Calculated properties

When Nb5Te (space group Cmmm) is calculated with r²SCAN, the spectral width of the indefinite-permittivity range is 0.00 eV and the interband ε2 averaged over 800–2500 nm is 53.
When tetragonal ZrTi₂AgN (space group P4/mmm, #123) is calculated with r²SCAN, the total magnetic moment per atom is 0.00 μB/atom.